Simulation summary

Q: What does transition-state theory on ωB97M-V//r2SCAN+rVV10 give for the etch step (*O)3Si(OH) + HCl(g) → (*O)3SiCl + H2O(g) (HCl replacing OH) on a-SiO₂, surface OH number density = 4.1 per nm² (at a site where one Si atom starts bonded to O at 1.59, O at 1.61, O at 1.64, O at 1.65 Å, 1.45 nm² cell) (remark: r2SCAN+rVV10 missed its lab check on barriers; a lower path may exist; one patch of a glass that a learned potential made; one site of one small amorphous model; the surface is metastable, as it has a lower form)?
A: The log10 of the reaction rate per free site (s⁻¹) from the gas at 1 Torr and 25 °C is -14.4, the log10 of the reaction rate per free site (s⁻¹) from the gas at 1 Torr and 250 °C is -7.1, the log10 of the reaction rate per free site (s⁻¹) from the gas at 1 Torr and 600 °C is -3.2, the log10 of the first-order rate constant in s⁻¹ for reaction of the adsorbed reactant at 25 °C is -10.6, the log10 of the first-order rate constant in s⁻¹ for reaction of the adsorbed reactant at 250 °C is -0.7 and the log10 of the first-order rate constant in s⁻¹ for reaction of the adsorbed reactant at 600 °C is 4.6.

Task: estimate the transition-state theory on r2SCAN+rVV10 result for the etch step (*Si)2SiCl2 + HCl(g) → (*Si)SiCl3 + *SiH (HCl breaking the Si-Si back bond; once the site has reacted with 1 HCl) on Si(111), with one Cl on each top Si atom (1.15 nm² cell) (remark: this method missed its lab check on barriers; includes the strain of a crowded layer).
Answer: log10 of the reaction rate per free site (s⁻¹) from the gas at 1 Torr and 25 °C -39.8, log10 of the reaction rate per free site (s⁻¹) from the gas at 1 Torr and 250 °C -21.4, log10 of the reaction rate per free site (s⁻¹) from the gas at 1 Torr and 600 °C -11.5, log10 of the first-order rate constant in s⁻¹ for reaction of the adsorbed reactant at 25 °C -33.5 and log10 of the first-order rate constant in s⁻¹ for reaction of the adsorbed reactant at 250 °C -14.3

Q: What does transition-state theory on RPBE//r2SCAN+rVV10 give for the reaction GeCl2(g) + H* → GeHCl2* (insertion in a surface bond) at a surface Ge atom next to Si on hydrogen-terminated Si(001)-2×1 surface (2.36 nm² cell) (remark: not checked against measurements)?
A: The log10 of the reaction rate per free site (s⁻¹) from the gas phase at 1 Torr and 400 °C is -9.3, the log10 of the reaction rate per free site (s⁻¹) from the gas phase at 1 Torr and 600 °C is -6.8, the log10 of the reaction rate per free site (s⁻¹) from the gas phase at 1 Torr and 800 °C is -5.2 and the log10 of the reaction rate per free site (s⁻¹) from the gas phase at 1 Torr and 1000 °C is -4.1.